PbTe (lead(II) telluride) (space group #194), temperature: 600, bands: hse06 by Boltzmann transport with scattering in proportion to the density of states (r²SCAN's bands fitted to HSE06's, with spin-orbit coupling) -> thermopower of the undoped material at 600 K with DOS-proportional scattering -10 μV/K